Calculated properties

With HSE12, we obtain for the monoclinic Ca8Sr4Ba(110) surface [C2/m, monoclinic] (10.3 Å thick film) an electron work function of 2.65 eV.
With SOGGA, we obtain for monoclinic Bi4Li4SeS3 [Cm, monoclinic] a volume of 23.7 A^3/atom.
With BEEF-vdW, we obtain for a freestanding sheet of monoclinic VMoS3Se [Pm, monoclinic] (1L) (remark: doubtful) an electron work function of 6.19 eV.
Calculations on Cu8Ni4In3Sn [I4mm] with PET-OMat-S (machine-learned potential) yield a transverse acoustic velocity vT in polycrystalline form of 2.049 km s⁻¹ and a Debye temperature ΘD from the average sound velocity of 286.4 K.
With PBEsol, we obtain for a neutral Y self-interstitial (Y(i)) in tetragonal In5CuY [P4/mmm, tetragonal] (28-atom supercell, referenced to the pure elements) a formation energy of -0.76 eV.
Calculations on monoclinic ZrSc3O6 [P2_1/m, monoclinic] with HSEsol (remark: doubtful: the k-points may have missed a band edge, or a crossing of bands) yield a near-Fermi-level density of states (DOS, window half-width ≈ 0.4 eV) of 0.046 states/eV per atom.
Calculations on a neutral C-on-N antisite (next to 2 Hf and 4 Nb) in HfNb3C2N2 [Cm] (32-atom cell) with WC yield a near-Fermi-level density of states (DOS, window half-width ≈ 0.4 eV) of 0.367 states/eV per atom.
With r2SCAN, we obtain for orthorhombic Ru2SrBaO6 [Imm2, orthorhombic] a volume of 12.6 A^3/atom.
With PET-OMat-S (machine-learned potential), we obtain for orthorhombic Au3Sc [Pmmn, orthorhombic] a volume of 18.3 A^3/atom.
Calculations on the (010) surface of CaPb2Te3 [Immm] (9.6 Å film) with LDA yield a VBM depth below vacuum of 4.88 eV.
With PET-MAD-S 1.6 (machine-learned potential), we obtain for the (101) surface of ScZr2Zn3 [P4/mmm] (12.4 Å film) an E_surf of 1.88 J/m^2.
Calculations on orthorhombic Al4Ag3Co [C222, orthorhombic] with MACE-MPA-0 (machine-learned potential) yield a volume of 15.4 A^3/atom.
Calculations on a neutral vacant Fe site (Va(Fe)) in monoclinic Hf3Fe2Si4 [C2/m, monoclinic] (36-atom supercell, referenced to the pure elements) with MACE-MPA-0 (machine-learned potential) yield a formation energy of 1.36 eV.
With HSE06, we obtain for the (110) surface of RuNiCuAl2 [I4mm] (4.2 Å film) an electron work function of 4.85 eV.
With r2SCAN, we obtain for K2HgCl4 [C2/m] (remark: doubtful) a hole effective mass (harmonic mean over directions) of 1.466 mₑ.
Calculations on tetragonal La8Ge5Te [I-4, tetragonal] with PBEsol yield a near-Fermi-level density of states (DOS, window half-width ≈ 0.4 eV) of 0.701 states/eV per atom.